Al1 B4 Lu1 (Cmmm), r²SCAN geometry, c < a < b setting by LAK -> a-axis ρ₀λ figure of merit in the constant-mean-free-path approximation 30.5 ×10⁻¹⁶ Ω m², resistivity–mean free path product for transport along b, constant-λ approximation 41.6 ×10⁻¹⁶ Ω m², resistivity–mean free path product for transport along c, constant-λ approximation 12.3 ×10⁻¹⁶ Ω m², ρλ (constant λ, from direction-averaged σ) 21.7 ×10⁻¹⁶ Ω m²